First-principles data

Calculations on Ba2Au3Ga [Pmm2, no. 25] with PET-OMAD-S (machine-learned potential) yield a lowest zone-center optical phonon frequency (negative if imaginary) of 48.97 cm-1.